Computed values

DFT-HSE06 run on C_Si near the 4H-SiC(1-100)/SiO2 interface, 2.0 Å into the 4H-SiC from interface 1, at a site bonded to 4 C (remark: one site in one model; one charge is only metastable; includes a wider rearrangement of the stack; this method missed its lab check) finished: thermodynamic transition level ε(+2/+1) relative to the 4H-SiC valence band maximum = -0.92 eV, EC − ε(+2/+1) of 4H-SiC = 4.06 eV, (+2/+1) charge transition level above the VBM of amorphous SiO2 = 1.23 eV, separation between the amorphous SiO2 conduction-band edge and the +2/+1 trap level, EC − Et = 6.24 eV